Computed values

Compound, System, Functional, Remark, Result
amorphous Ta₂O₅ surface with an OH density of 4.7 nm⁻², "reaction [C2H5O]* + MoCl5 → Cl* + [C2H5O]MoCl4 at a full inhibitor layer of ethanol (bound by EtOH + OH* → C2H5O* + H2O; 4.7 per nm²), less one molecule per cell,, A = 1.27 nm² per cell", optB88-vdW//r²SCAN+rVV10, not checked against measurements; one patch of a glass that a learned potential made; the separated products may be too high; the slab has a lower form, reaction energy (from the separated reactants to the separated products) -0.23 eV
Ce-alloyed polar Pca2₁ Hf₀.₅Zr₀.₅O₂ with Ce on 6.25% of cation sites, "(001) thin film under -1% epitaxial strain, equal biaxial, one Hf₁₅Zr₁₅Ce₂O₆₄ SQS supercell, single-domain, Cartesian 1 along the longest lattice vector of the polar cell, 3 along +P with fluorite as the zero of polarization", r²SCAN+rVV10, not checked against measurements, elastic constant C44 92 GPa; elastic constant C55 95 GPa; elastic constant C66 136 GPa
low-density a-InGaZnO₄ (ρ = 4.75 g/cm³), "O atom (bonded to 1 In, 1 Ga and 1 Zn; 3.08 Å from the defect) at an O vacancy holding one H (charge +1; as H on metal; the missing O was bonded to 2 In and 1 Ga; nearest metals Ga at 1.8 Å, In at 2.3 Å, In at 2.7 Å, Zn at 3.2 Å and In at 3.5 Å)", r2SCAN, "not checked against measurements; a learned potential made the glass; without the cell's charged background, about 0.2 eV higher per unit of positive charge; with the core hole its sign may differ", initial-state O 1s binding-energy shift (relative to its element's mean in the defect-free film) 0.61 eV; initial-state O 1s binding-energy shift (relative to the same atom without the defect) 0.35 eV
Rh substituting for Pt in free-standing monolayer 1T-PtSe₂, -, HSE06, -, most stable charge with Fermi level in mid gap -1 e; highest stable charge 0.00 e; lowest stable charge -1 e
aqueous half-reaction [MoOF4(OH)]⁻ + e⁻ ⇌ [MoOF4(OH)]²⁻, -, LC-ωPBE-D3(BJ)/SMD//B3LYP-D4 with no outer waters and a literature proton hydration energy, the same calculation in ωB97M-V/SMD missed its lab check; the method's mean absolute error on like measurements is 0.44 V, standard reduction potential vs SHE 0.43 V
amorphous Al2O3 between TiN(001) electrodes with 5.2 more O per nm², "O vacancy (3.8 Å into the amorphous Al2O3 from the electrode's outer plane; nearest its centre are Al at 2.1 Å, O at 2.4 Å and O at 2.4 Å) in a stack", PBEsol on r²SCAN geometries, "atoms' shifts narrowly missed their lab check; one small model of the interface; the stack has a lower, rebuilt form", "initial-state Al 2p binding-energy shift caused by the defect (one atom 2.1 Å from the defect's centre) 0.37 eV; initial-state O 1s binding-energy shift caused by the defect (one atom 2.4 Å from the defect's centre, the lower in value of 2 sorts there) 0.10 eV; initial-state O 1s binding-energy shift caused by the defect (one atom 2.4 Å from the defect's centre, the higher in value of 2 sorts there) 0.80 eV; initial-state O 1s binding-energy shift caused by the defect (one atom 2.6 Å from the defect's centre) 0.51 eV; initial-state O 1s binding-energy shift caused by the defect (one atom 2.7 Å from the defect's centre, the lower in value of 2 sorts there) 0.06 eV; initial-state O 1s binding-energy shift caused by the defect (one atom 2.7 Å from the defect's centre, the higher in value of 2 sorts there) 0.41 eV"
the gas-phase reaction GeH3(OEt) → GeH3 + OEt, -, a collision-limit estimate on PBE0-D3(BJ), not checked against measurements, log10 of an upper bound on the high-pressure rate constant in s⁻¹ (200 °C) -18.7; log10 of an upper bound on the high-pressure rate constant in s⁻¹ (300 °C) -12.1; log10 of an upper bound on the high-pressure rate constant in s⁻¹ (400 °C) -7.5
"amorphous multicomponent oxide with In, Ga and Zn cations in a mole ratio of 2:1:2", "O atom (bonded to 1 In and 3 Zn at 1.91 to 2.14 Å), no defects, quench #1", HSE06 on r²SCAN geometries, such values missed their lab check; a learned potential made the glass, quadrupole coupling C_Q of ¹⁷O 1.73 MHz
the reaction CH2CHCHC* → CHCHCHC* + H* on NbSi2(10-12), -, non-spin-polarized r²SCAN+rVV10//rev-vdW-DF2 in VASP, the same calculation in rev-vdW-DF2 missed its lab check; these minima needn't be the lowest, forward barrier from the local minimum just before the transition state 0.698 eV; reverse barrier from the local minimum just after the transition state 0.972 eV
non-polar orthorhombic HfO₂ (space group Pbcn) doped with 3.12 cat.% Ce, "unstressed, disorder represented by a single Hf₃₁CeO₆₄ quasirandom cell", HSE06 on r²SCAN+rVV10 geometries, not checked against measurements, highest filled level relative to the polar Pca21 phase's (aligned at the anions) -0.37 eV; lowest empty level relative to the polar Pca21 phase's (aligned at the anions) -0.12 eV
the reaction C2H5* + O* → CH3CH* + OH* on W(110), -, harmonic transition-state theory on optB88-vdW//rev-vdW-DF2, the same calculation in rev-vdW-DF2 missed its lab check on barriers, "log10 of the forward rate constant in s⁻¹ (200 °C, per site at unit coverages) -0.9; log10 of the forward rate constant in s⁻¹ (300 °C, per site at unit coverages) 1.6; log10 of the forward rate constant in s⁻¹ (400 °C, per site at unit coverages) 3.3; log10 of the backward rate constant in s⁻¹ (300 °C, per site at unit coverages) 8.5"
the aqueous oxidation of the Si-H bond of Si(SiH3)2(OH)-H (a cluster model of silicon) by peracetic acid, "3 further explicit waters, etchant at 1 mol/L, an alternative to the lowest path found, one-step oxidation", ωB97M-V/C-PCM//B3LYP-D4, "this method missed its lab check; probably too high, as this functional overestimates saddles with a long O-O bond", Gibbs energy barrier at 25 °C (largest rise from the reactants or any minimum reached first) 129.3 kJ/mol
CoSi(100) slab with one W atom substituted at the Co site 0.1 Å below its Co/Si-terminated surface, -, rev-vdW-DF2, this method missed its lab check on pure metals; the clean slab may be magnetic, "substitution energy (W taken from solid W, Co returned to ferromagnetic solid Co) 2.15 eV"
β-Si3N4(0001) with 6.0 OH and 6.0 NH per nm², "MoF6 adsorbed, 1.50 nm² cell", rev-vdW-DF2//r²SCAN+rVV10, not checked against measurements; includes a surface proton's move; the slab has a lower form, molecular adsorption energy (negative if bound) -0.41 eV
the third intermediate in the aqueous cleavage of the Si-N bond of Si(NH2)2-NH in the ring Si(NH2)2NH(SiH2NH)2 (a cluster model of silicon nitride) by OH⁻, "3 further explicit waters, etchant at 1 mol/L, associative path; at this point: adduct", ωB97M-V/SMD//B3LYP-D4, -, Si-N Wiberg bond order (bond to the leaving group) 0.48; intrinsic atomic orbital charge on the central Si 1.72 e; intrinsic atomic orbital charge on the leaving N -0.99 e; Si-O Wiberg bond order (new bond) 0.75
reaction Ni(CH2CHCH2)(Cp)* → Ni(CH2CHCH)(Cp)* + H* on Ni-terminated δ-Ni2Si(100) (axes b < a < c), -, optB88-vdW//rev-vdW-DF2, the same calculation in rev-vdW-DF2 missed its lab check, activation barrier from the adsorbed reactant 0.53 eV; energy of the transition state relative to the gas-phase reactant -2.57 eV